Computed values

When SiH₃N(CH₃)₂(ads) → SiH₂N(CH₃)₂(ads) + H(ads) on Si-terminated IrSi(011), axes b < a < c, at an Cl precoverage of 7.6 nm⁻² (surface cell area 1.57 nm²) is calculated with rev-vdW-DF2 (remark: this method missed its lab check on clean surfaces' barriers; the layer rearranges into a higher form than its reference, and a lower one may exist; any barrier to entering the layer is left out), the transition-state energy referenced to the vapour-phase reactant is -0.02 eV.
We ran ωB97M-V//ωB97X-D3(BJ) on the initial complex formed between Al(CH₃)₂Cl and CH₃SH in the gas phase before protolytic cleavage to Al(CH₃S)(CH₃)₂ and HCl (spin multiplicity 1) (remark: not checked against measurements) and found that its enthalpy change from the free reactants at 298 K is -68.4 kJ/mol.
We ran PBEsol on HSE06 geometries on Mg_Ge in diamond-cubic Ge (No. 227) (at the measured lattice, charge -1, spin 1/2, about Cs symmetry, nucleus: Mg with 4 Ge at 2.51 to 2.57 Å, part of the defect, 2.57 Å from the atom with the most spin) (remark: not fully relaxed; probably depends on the cell's size; sensitive to the k-mesh) and found that its ²⁵Mg quadrupolar coupling constant CQ is 2.98 MHz and its atomic spin population (Voronoi partitioning) is 0.047 electrons.
When the elementary step *Al(CH₃CH(CH₂)CH₃)2F → *Al(CH₃CH(CH₂)CH₃)F + *CH₃CH(CH₂)CH₃ over the Al-terminated Ni₂Al₃ (101̄1) facet is calculated with r2SCAN+rVV10//rev-vdW-DF2 (remark: this method puts whole depositions too far uphill), the surface reaction energy ΔE, each adsorbate in its own cell is -0.26 eV.
We ran r2SCAN on the Mg-O pair (Mg on Mo's site and interstitial O) in Mo (No. 229) (supercell size: 108 sites) (remark: not checked against measurements; the interaction reaches far, so further shells and periodic images may matter) and found that its binding energy Eb in the most energetically favorable arrangement identified (positive values indicate attraction) is 1.295 eV.
When an N atom (bonded to 4 Ga at 1.92 to 1.99 Å; 3.3 Å from the defect's centre; 3.5 Å into the GaN from the interface) at an N vacancy (charge -1; 4.4 Å into the GaN from the interface) in a stack of SiO₂ film on the GaN(11̄00) substrate is calculated with HSE06 (remark: one small model of the interface), the IAO partial charge on N in the ground state is -0.86 e.
When Ti_Ga in monoclinic Ga₂O₃ (net charge 0, electron spin 1/2, host Ga site with 6 bonds to O averaging 2.00 Å, symmetry close to Cs) is calculated with DD-PBE0 on HSE06 geometries, the spin population summed over all Ga atoms is 0.02 electrons, the spin population summed over all O atoms is 0.08 electrons and the spin population summed over all Ti atoms is 0.90 electrons.
When Lu₂Ni₂Al (No. 71) is calculated with TASK (remark: not checked against measurements), the resistivity–mean free path product for transport along a, constant-λ approximation is 9.35 ×10⁻¹⁶ Ω m², the ρλ along the b axis at constant λ is 29.3 ×10⁻¹⁶ Ω m², the ρ₀λ product along c (constant mean free path approximation) is 13.1 ×10⁻¹⁶ Ω m² and the directionally averaged resistivity–mean free path product, constant-λ approximation is 13.8 ×10⁻¹⁶ Ω m².
When Zr-O bond breaking by HF₂⁻(aq) in ZrO₂ modeled as a Zr(OH)₃-OZr(OH)₃ cluster (microsolvated with 1 extra explicit H₂O, c(etchant) = 1 mol L⁻¹, new group adds to the metal first) is calculated with PBE0-D3(BJ)/SMD//B3LYP-D4 (remark: this method missed its lab check; includes the metal's uptake of water; the metal may hold too few waters; with so few waters the separated reactants lie too high, so the etchant seems too reactive; forms with a further bridge, which can be much lower, were left out), the ΔG of the reactant complex vs. separated reactants (25 °C) is -0.2 kJ/mol, the ΔG_TS1 relative to the sum of the isolated reactants (Zr–F bond making, T = 25 °C) is 12.7 kJ/mol, the free-energy difference at 25 °C (first intermediate, with the bond intact and a non-water entering group attached to the metal, minus separated reactants) is -51.5 kJ/mol, the Gibbs free energy change ΔG on going from the separated reactants to the second TS (Zr–F bond formation) at 25 °C is -27.6 kJ/mol, the relative Gibbs energy ΔG of INT2 (bond uncleaved, incoming non-water group bound to the metal, 25 °C, separated reactants as zero) is -97.7 kJ/mol and the Gibbs free energy of TS3 (H transfer) relative to the separated reactants at 25 °C is -44.3 kJ/mol.
We ran rev-vdW-DF2 on r2SCAN+rVV10 geometries on the reaction W-O + H2S → W-SH + H-O of one molecule with one W-O bond in non-crystalline WO₃ (for one representative 1.81 Å W–O bond, attacked W coordinated by 4 O, leaving O by 2 W, W–O–W angle 124°) (remark: barely checked against measurements; a learned potential made the glass; its cells are open ones, with large voids; probably about 0.2 eV too low, to judge by coupled cluster on molecules; the search is unsure in glasses with a metal; the attacked bond doesn't fully break) and found that its transition-state energy relative to the gas-phase molecule and pristine glass is 0.74 eV and its activation energy relative to the molecule's lowest-energy state next to the bond is 1.16 eV.
When the reaction Y(CO)* + 3 F* → Y vacancy + YF3(CO)(g) at a top Y atom (originally bonded to 3 O and 3 F) on fluorinated bixbyite Y₂O₃(111) with 3.1 F/nm² (1.94 nm² surface cell) is calculated with ωB97M-V//r2SCAN+rVV10 (remark: not checked against measurements; a state may be metastable), the E_des of the etch product is 8.71 eV.
When a wurtzite Al₀.₆₇Sc₀.₃₃N(0001) film sandwiched between Ti-terminated TiN(111) electrodes under short-circuit conditions (film 8 cation planes thick, ordered alloy, zigzag chains of the rarer cation, NaCl-structure TiN coherently strained to the film, abrupt single-domain model, Ta-substituted first metal plane of the top electrode, P toward the top interface) is calculated with LDA on r2SCAN+rVV10 geometries (remark: the same calculation in HSE06 missed its lab check; the electrode is strained by up to 5.6%), the electron SBH at the interface on the tail side of the polarization vector is 0.48 eV, the electron Schottky barrier height with polarization pointing toward the interface is 1.28 eV, the hole barrier height for polarization directed away from the interface is 2.36 eV and the hole barrier Φh at the interface with positive bound polarization charge is 1.55 eV.
We ran r2SCAN molecular dynamics on a recoiling In atom in ordered In₀.₅Ga₀.₅As (CuAu-type ordered zincblende, As_4 first-neighbour shell, 144 atoms, T = 0 K, direction about 3° from [001] and 50° to the closest bond, passing 2.0 Å from the As atom 1.7 Å ahead, one MD run with a 18.8 eV recoil) and found that its minimum Ga–In distance reached in the cell is 2.90 Å and its d_min(In–In) reached in the cell is 2.23 Å.
We ran PBEsol on HSE06 geometries on N on O's site next to Y on Zr's site in ZrSiO4 (I41/amd) (charge 0, spin 1, about Cs symmetry, nucleus: N with 1 Si at 1.78 Å, 1 Zr at 2.26 Å and 1 Y at 2.69 Å, part of the defect and with the most spin) and found that its ¹⁴N Fermi contact hyperfine constant is 16.1 MHz, its dipolar hyperfine coupling T of ¹⁴N (A∥ = A_iso + 2T) is -18.3 MHz, its ¹⁴N quadrupole coupling constant e²qQ/h is -4.61 MHz and its atomic spin population (Voronoi partitioning) is 1.517 electrons.
We ran one-shot HSE06 on r2SCAN+rVV10 orbitals and geometries on an unsupported ZnO(110) film (NaCl structure, Fm-3m, 10 cation layers) (2×2 lateral supercell (A = 51 Å²), top and bottom surfaces each carrying 5 H₂O) (remark: not checked against measurements; some molecules are loosely bound and turn easily; sensitive to the arrangement of H; the k-mesh can miss a band edge) and found that its mean ionization potential (IP) of the top and bottom surfaces is 6.34 eV, its Eea averaged over the two sides is 3.15 eV and its calculated Eg (counting any surface states) is 3.2 eV.
We ran ωB97M-V//ωB97X-D3(BJ) on the gas-phase dissociative ionization e⁻ + SnMe2(NMe2) → SnMe2 + NMe2⁺ (rearranged) + 2 e⁻ (remark: not checked against measurements) and found that its Eth (thermochemical, 0 K) is 7.30 eV.
We ran r2SCAN ΔSCF on r2SCAN+rVV10 geometries on an O atom (in Cl2MoO; bonded to Mo, and to Rh of the surface) of reacted MoOCl4 (split into Cl2MoO (on Rh) and 2 × Cl (on Rh)) on bare Rh(111) (coverage 1.01 per nm²) (remark: its lab check passed, but had no case like this; other products may be lower) and found that its O 1s core-level binding energy relative to EF (calibrated against one experimental peak) is 530.25 eV.
We ran HSE06 on r2SCAN geometries on Zn₂SnO₄ (P₄₁₂₂):Hf_Zn 12.5%, 3.1×10²¹ cm⁻³ (dopants: neutral and periodic, site neighbors: 6 O, lattice: undoped r2SCAN, site symmetry: 1, SOC: off) (remark: not checked against measurements; another form is close in energy, and other methods may prefer it) and found that its centroid of the Hf d resonance in the conduction band with respect to the VBM is 6.92 eV, its Hf d-band minimum in the conduction band (relative to EV) is 6.10 eV, its upper edge of the hafnium d resonance in the conduction band with respect to the valence-band maximum is 8.01 eV, its fractional occupancy f of the Hf d resonance in the conduction band is 0.0 % and its dopant (Hf) contribution to the Hf d level within the conduction band (CB) is 41 %.
When N on O's site in hexagonal La2O3 (P-3m1) (net spin 1 μB at charge 0 and 0 μB at charge -1) is calculated with HSE06 (remark: such energies were too low in their lab check), the vertical optical emission energy, conduction band to defect, charge 0 before capture is 2.05 eV and the vertical optical ionization energy, electron to the conduction band, initial charge state -1 is 3.80 eV.
When a surface Si atom (bonded to H and 2 Si, and to F of the adsorbate; 1.6 Å below the adsorbate-free surface's top heavy atom) beside reacted SF6 (split into F4S (with no bond to the surface) and 2 × F (on Si)) on Si(100)-(2×1), with one NH2 and one H on each dimer, and every NH2 on the same side of the row (coverage 0.85 per nm²) is calculated with r2SCAN ΔSCF on r2SCAN+rVV10 geometries (remark: its lab check passed, but had no case like this; other products may be lower), the binding energy Eb of the silicon 2p3/2 level with respect to the vacuum level of the surface without adsorbates (calibrated to one measured line) is 104.68 eV, the Si 2p3/2 CLS relative to the substrate component is 1.44 eV, the initial-state part of BE(Si 2p3/2) − BE(substrate Si 2p3/2) is 0.80 eV and the final-state contribution to the Si 2p3/2 core-level shift relative to the substrate peak is 0.64 eV.
When O on N's site next to Si on B's site in h-BN (P63/mmc) (at the measured lattice, charge +1, spin 1/2, about Cs symmetry, nucleus: B with 3 N at 1.42 to 1.47 Å, 2.65 Å from the atom with the most spin, mean of 2 alike) is calculated with HSE06 (remark: in a test radical the isotropic part was over 25% off the all-electron value), the smallest-magnitude ¹¹B A-tensor principal component is 0.13 MHz, the ¹¹B principal hyperfine component A2 (intermediate in magnitude) is -1.49 MHz, the principal ¹¹B hyperfine coupling constant with the largest absolute value is -2.66 MHz and the part of the ¹¹B hyperfine constant a_iso due to core-electron spin polarization is -0.46 MHz.
We ran r2SCAN+rVV10 on (0001)-oriented WZ GaN between two shorted SrMoO₃(001) electrodes terminated by MoO₂ planes (8 cation planes thick, cubic perovskite SrMoO3 strained to fit the film, abrupt single-domain model, planes counted from the interface that the polarization points away from) (remark: not checked against measurements) and found that its layer-resolved out-of-plane cation–anion polar shift (cation layer 7) is 0.62 Å and its layer-resolved out-of-plane cation–anion polar shift (cation layer 8) is 0.63 Å.
When the gas-phase dissociative ionization e⁻ + P(NEt2)2(OH) → P(NEt2)2 + OH⁺ + 2 e⁻ is calculated with B2GP-PLYP-D3(BJ)//ωB97X-D3(BJ) (remark: not checked against measurements), the Eth (thermochemical, 0 K) is 16.99 eV.
When the O_As–Si_Ga center in zinc blende GaAs (No. 216) (charge +1, spin 1/2, about C1 symmetry, nucleus: As with 4 Ga at 2.44 to 2.46 Å, 2.46 Å from the atom with the most spin) is calculated with r2SCAN on HSE06 geometries (remark: this charge is never the stable one), the quadrupole coupling constant e²qQ/h of ⁷⁵As is -17.6 MHz and the atomic spin population (Voronoi partitioning) is 0.054 electrons.